Computed values

r2SCAN+rVV10 with HSE06 band edges gives Ni on Al's site in Al4Sb3As (P-43m) (an ordered alloy) (remark: such peaks were too low in GaN; this method missed its lab check on levels) an emission peak if radiative (electron capture at charge 0) of 0.96 eV.
r2SCAN with HSE06 band edges predicts that interstitial Ta in ZrSiO4 (I41/amd) (remark: a lower state may be missing; an unsure finite-size correction; such peaks were too low in GaN) has an emission peak if radiative (electron capture at charge +4) of 2.79 eV.